First-principles data

Calculations on ReSSe (P-6m2) with optB88-vdW yield a N(E) within ~0.4 eV of EF of 0.772 states/eV per atom.
With MACE-MPA-0 (machine-learned potential), we obtain for substitutional In on the Ir site (site 1 of 2) in Ir3O8Ru (Cmmm) (1 in 6) a substitution energy E_sub of -1.2 eV.
Calculations on the (110) surface of Ta (Im-3m) (9.3 Å film) with LDA (VWN) yield a N(E) within ~0.2 eV of EF of 1.326 states/eV per atom.
Calculations on CHfN2Zr2 (P-3m1) with PBEsol yield a lattice parameter along the a axis of 3.238 Å, a c lattice constant of 7.924 Å, a volumetric mass density of 9.252 g/cm^3, an average nearest-neighbor distance of 2.260 Å and a closest atom–atom distance of 2.241 Å.
Calculations on the (110) surface of L10 FeNi (P4/mmm) (3.5 Å film) with PBEsol yield a magnetization M of 1.8 μB per atom.
Calculations on Ag2Al3Ni (P4/mmm) with LDA yield a calculated band-gap energy of 0.0 eV.
Calculations on a (111)-oriented film of Al2Pd (about 14 Å thick) with PBEsol (remark: doubtful) yield a N(E) within ~0.2 eV of EF of 0.408 states/eV per atom.
Calculations on NbO4P (Pna21) with PBEsol yield a mean atomic volume of 13 Å³/atom.
With PBE+D3(BJ), we obtain for a two-dimensional (2D) nanosheet of P2S6Sn (R3) (2 layers) a cleavage energy Ecl of 0.3 J/m².
Calculations on substitutional P on the Te site in a sheet of PtTe2 (12.5% P) with HSE06 yield a calculated gap between the highest occupied and lowest unoccupied levels of 0.111 eV, a net spin magnetization integrated over the cell of 1 μ_B and a maximum local spin moment of 0.162 μ_B.
Calculations on Ga substituting for Zn (site 3 of 3) in MgZnO2 (Amm2) (1 in 6) with PBEsol+D3(BJ) (remark: doubtful: it includes the strain energy of another functional's geometry) yield a substitution energy E_sub of 1.1 eV.
With PET-OMat-S (machine-learned potential), we obtain for the (11-20) surface of MgBC (P-6m2) (7.1 Å film) a surface energy σ of 1.4 J/m².
Calculations on C2Hf2NNb2P (I4/mmm) with PBEsol yield a N(E) within ~0.4 eV of EF of 0.403 states/eV per atom, a Hill-averaged shear modulus GH of 148.4 GPa, a Young's modulus E in the Hill approximation of 370.2 GPa, a frequency of the highest optical mode at Γ in the computed cell of 649.1 1/cm, a VRH Poisson's ratio of 0.247 and a polycrystalline P-wave velocity of 6.649 km/s.
With PW91, we obtain for MnCoPdNi (Pmmm) a N(E) within ~0.4 eV of EF of 1.101 states/eV per atom, a spin polarization near the Fermi level of -40.53 % and a maximum local spin moment of 3.578 μ_B.
Measurements on CdO (Fm-3m) find an optical gap of 2.2 eV. With HSE06+D3(BJ), we obtain for CdO (F-43m) a calculated band-gap energy of 1.0 eV.
With HSE06@PBE, we obtain for TaNbP2O10 (P4mm) a calculated band-gap energy of 5.3 eV.
With PBEsol, we obtain for K2ClBr (R-3m) a ΔHf of -1.9 eV/atom.
With PBEsol+D3(BJ), we obtain for a CuKS2(100) slab (Cmcm) (13.5 Å film) an electron affinity (EA) of 4.4 eV.
With vdW-DF-C09, we obtain for a HfN3Zr2(10-10) slab (P-3m1) (8.3 Å film) (remark: doubtful: it includes the strain energy of another functional's geometry) a surface energy σ of 3.2 J/m².
With PBE, we obtain for HfZrSiGeO8 (I-4m2) a volumetric mass density of 5.957 g/cm^3, an average nearest-neighbor distance of 1.775 Å, a lattice parameter along the a axis of 6.714 Å, a c lattice constant of 6.164 Å, an average distance from Si to its 4 nearest neighbors of 1.647 Å and an average distance from Ge to its 4 nearest neighbors of 1.755 Å.
With PBEsol, we obtain for a neutral vacancy on the O sublattice (6-fold site) in BaO6PbZr2 (Amm2) (30-atom cell) a mean outward NN displacement Δr around the defect of 0.103 Å and a maximum atomic displacement in the host lattice of 0.362 Å.
With HSE06+D3(BJ)-ATM, we obtain for a two-dimensional (2D) nanosheet of ClGaTe (Pnnm) (3 layers) an ionization energy of 7.1 eV.
Calculations on an AlB2-type B2V(11-20) slab (P6/mmm) (6.0 Å film) with PBE yield a surface energy σ of 3.2 J/m².
Calculations on a sheet of PtPBr (P3m1) (3 layers) with LDA (remark: doubtful) yield an ionization energy of 5.3 eV.